| Formula | Space group | Case | Method | Remark | Surface formation energy [J m⁻²] | experiment |
|---|---|---|---|---|---|---|
| ZnGeO₃ ilmenite (112̄0) | - | 7.5 Å thick layer | r2SCAN+D3(BJ) | - | 1.54 | - |
| PtPdSi2 | Pmc21 | (010) surface, 6.1 Å film | DFT (PBE) | - | 1.83 | - |
| CoPdSi₂ (001) | P2₁ | 9.2 Å thick layer | r2SCAN meta-GGA | doubtful: it includes the strain energy of another functional's geometry | 1.28 | - |
| CaCdF₄ (100) | C2/m | 6.2 Å thick layer | SevenNet-l3i5 (machine-learned potential) | - | 0.38 | - |
| KH (110) | Fm3̄m | 15.9 Å thick layer | rev-vdW-DF2 | doubtful: it includes the strain energy of another functional's geometry | 0.38 | - |
| thortveitite-type Cd₂As₂O₇ (110) | - | 16.7 Å thick layer | PBE+D3 | - | 0.57 | - |
| anatase-type SnO₂ (001) | - | 10.4 Å thick layer | SevenNet-0 (machine-learned potential) | - | 1.30 | - |
| orthorhombic ZnGeN2 | Pna21 | (100) surface, 8.3 Å film | MACE-MPA-0 (machine-learned potential) | - | 1.50 | - |
| ordered In₀.₇₅Ga₀.₂₅Sb (010) | Cm | 4.6 Å thick layer | PET-MAD-S 1.6 (machine-learned potential) | - | 0.40 | - |
| 4H-Ag | P63/mmc | (0001) surface, 11.8 Å film | SevenNet-0 (machine-learned potential) | - | 0.73 | Ag (Fm-3m): mean surface energy = 1.14 J/m² |
| Ir2NiSi6 | Immm | (100) surface, 7.8 Å film | PET-OMat-S (machine-learned potential) | - | 1.31 | - |
| ScZn2 | I41/amd | (001) surface, 5.9 Å film | PET-OMat-S (machine-learned potential) | - | 0.85 | - |